DFT results

Crystal & Space group & Case & Functional & Remark & Result \\
\hline
Mg1 Pb7 Se8 & C2/m, no. 12 & - & DFT (r2SCAN) & - & formation energy -0.76 eV per atom \\
Cu1 Ni1 Si1 Sr1 & P-6m2, no. 187 & (11-20) slab, 6.1 Å film & DFT (r2SCAN) & - & computed band gap 0.00 eV \\
Co1 In1 Rh1 Sc1 & F-43m, no. 216 & (110) slab, 4.4 Å film & DFT (PBEsol) & - & density of states within about 0.2 eV of the Fermi level 0.969 states/eV per atom \\
Al1 Cd1 S1 Sb1 & R3m, no. 160 & (11-20) slab, 6.4 Å film & hybrid DFT (HSE06) & - & surface energy 0.48 J/m² \\
KNO₂ (potassium nitrite) & P2₁/c, no. 14 & (001) slab, 13.4 Å film & DFT (r2SCAN) & - & computed smallest direct gap 2.933 eV \\
Ir1 Ru5 W2 & I4/mmm, no. 139 & Pt-on-Ir substitution, 1 in 4 & AM05 & - & density of states within about 0.4 eV of the Fermi level 0.778 states/eV per atom \\
Cu3 Ni2 Pt1 & R-3m, no. 166 & (0001) slab, 12.5 Å film & DFT (r2SCAN) & doubtful & spin polarisation near the Fermi level -56.90 % \\
Al4 Ba1 Pt4 & I4/m, no. 87 & (100) slab, 8.7 Å film & BEEF-vdW & doubtful: it includes the strain energy of another functional's geometry & surface energy 1.21 J/m² \\
BaRuO₃ (barium ruthenate) & P6₃mc, no. 186 & - & DFT (r2SCAN) & - & density of states within about 0.4 eV of the Fermi level 0.579 states/eV per atom \\
HfTaSe2Te2 & P2/m & sheet, 3 layers & rVV10 & - & work function 4.72 eV \\
SrMg2O3 & Immm & - & HSE06+BSE & - & refractive index at 589 nm with excitons 1.938 \\
Fe3Pt2Ni5 & P4/mmm & (110) surface, 3.7 Å film & hybrid DFT (HSE06) & - & computed band gap 0.00 eV \\
chalcopyrite ZnSnAs2 & I-42d & Pb substituting for Zn, 1 in 8 & r2SCAN+SOC & doubtful: it includes the strain energy of another functional's geometry & substitution energy 2.13 eV \\
MgPt2In & I4/mmm & neutral Pt-on-Mg antisite, 32-atom cell & rev-vdW-DF2 & - & density of states within about 0.4 eV of the Fermi level 0.286 states/eV per atom \\
Cu2 Hf1 S2 Se1 & C2/m, no. 12 & (100) slab, 9.2 Å film & WC & doubtful: it includes the strain energy of another functional's geometry & surface energy 0.32 J/m² \\
Au1 Mg1 N1 Ni2 & P4/mmm, no. 123 & - & vdW-DF-cx & - & density of states within about 0.4 eV of the Fermi level 0.670 states/eV per atom \\